Calculated properties

formula  space group  system  theory  remark  result  experimental value
Rb2AcF5  Cmcm  -  PBE0  -  formation energy -3.54 eV per atom  -
ordered Cs0.5Li0.5GaTeSe  C2/m  -  r2SCAN+rVV10  -  density 4.64 g/cm³; energy above competing phases 69 meV/atom; cohesive energy 3.26 eV/atom  -
corundum (Al2O3)  -  -  diffusion Monte Carlo on cohesion (with LDA's fixed nodes, against r2SCAN)  -  correction by diffusion Monte Carlo to the cohesive energy 0.01 eV per atom  -
TiCo3Al2  P-3m1  -  r2SCAN meta-GGA  -  formation energy -0.55 eV per atom  -
TiAl12(0001)  P63/m  -  r2SCAN meta-GGA  -  adsorption energy of whole N2 in r2SCAN -0.76 eV  -
Li2Mg3SnP4  I-42m  -  r2SCAN meta-GGA  -  bulk modulus 58 GPa  -
Ca4Ni11FeO16  R-3m  -  r2SCAN+U  -  formation energy -1.70 eV per atom  -
MgMoTeO6  P21212  neutral vacancy on the Te sublattice  r2SCAN+rVV10  -  change of the net moment by a vacancy 2 μB  -
AuAl  P213  -  r2SCAN meta-GGA  -  density 11.24 g/cm³; cohesive energy 3.82 eV/atom; states at Fermi level 0.152 per eV per atom  AuAl (distorted MnP (B31) type, P21/m): density 11 g/cm³ (X-ray density, Guinier X-ray diffraction)
AgS3O10  C2/c  (100) surface, on: cation  r2SCAN meta-GGA  -  adsorption energy of H2O on a metal or metalloid ion -0.68 eV  -
LiMg6Zn3Be3ScS14  Pm  -  r2SCAN meta-GGA  -  volume 17.5 Å³ per atom  -
Ti2Pt3AlGe3  P3m1  -  r2SCAN meta-GGA  -  magnetic moment 0.00 μB per atom  -
Hf5Re3Hg3  P4/nmm  -  r2SCAN meta-GGA  -  shear modulus 59 GPa; Young's modulus 155 GPa  -
SrPbS2  R-3m  -  r2SCAN+rVV10  -  density 5.54 g/cm³; energy above competing phases 25 meV/atom; cohesive energy 4.37 eV/atom  -
Cs2BeSiTe4  C2  -  r2SCAN+rVV10  -  bulk modulus 14 GPa  -
Ba5Pt2Ga2O5  P4/mmm  -  r2SCAN meta-GGA  -  bulk modulus 86 GPa  -
CeIn5(BO3)6  P-3  -  r2SCAN meta-GGA  -  volume 11.0 Å³ per atom  -
Li3Al5Te8(102)  P1  -  r2SCAN+rVV10  may be polar  surface energy 0.49 J/m²  -
BeTe  P63mc  Sb on the Te site  r2SCAN+rVV10, against HSE06's band edges  -  defect's acceptor level, above the valence-band top 0.57 eV; defect's deepest level, from the nearer band edge 0.57 eV; peak energy of the acceptor's emission 2.06 eV; defect's classical barrier to capture 4.28 eV  -
CaLaPd6B  F-43m  -  r2SCAN meta-GGA  -  volume 16.6 Å³ per atom  -
hexagonal TaSi2  -  isolated Cu solute atom  r2SCAN meta-GGA  -  heat of solution of Cu 0.56 eV; heat of solution of Cu at saturation 0.71 eV; change of volume by one atom of Cu 1.1 Å³; excess of the heat at saturation over that from the element 0.15 eV  -
TlZnScSe3  Cmcm  -  HSE06 hybrid DFT  with spin-orbit coupling  energy above competing phases 33 meV/atom  -
LiMg26Se26At  F-43m  -  HSEsol  -  formation energy -1.37 eV per atom  -
Ti2ZnSb3  P-4m2  -  r2SCAN meta-GGA  -  shear modulus 60 GPa; Young's modulus 148 GPa  -
In4S3Cl3  P-31m  -  r2SCAN+rVV10  -  shear modulus 12 GPa; Young's modulus 30 GPa  -
Mg2Pt4Si  P4/mmm  neutral vacancy on the Mg sublattice, in the magnesium-rich limit  r2SCAN meta-GGA  -  formation energy 1.95 eV  -
HoWO4Cl(010)  C2/m  -  r2SCAN meta-GGA  -  surface energy 0.47 J/m²  -
Ir2Al9  P21/c  -  r2SCAN meta-GGA  -  root-mean-square Fermi velocity 5.25 10⁵ m/s; plasma frequency along a 3.68 eV; plasma frequency along b 2.42 eV; plasma frequency along c 2.89 eV  -
Ti5Nb3B8C4  R-3m  no spin  r2SCAN meta-GGA  -  theoretical band gap 0.00 eV  -
AuSnO4  Cmmm  (010) surface  r2SCAN meta-GGA  -  surface energy 0.69 J/m²  -
Sm2Ge2O7  Fd-3m  vacancy on the O sublattice  r2SCAN, against HSE06's band edges  4f levels left out  defect's donor level, below the conduction-band bottom 1.18 eV; defect's acceptor level, above the valence-band top 4.55 eV; defect's deepest level, from the nearer band edge 1.18 eV  -
SrRh2P4  I4/mmm  -  r2SCAN meta-GGA  -  density 5.39 g/cm³; energy above competing phases 67 meV/atom; cohesive energy 4.61 eV/atom; states at Fermi level 0.36 per eV per atom  -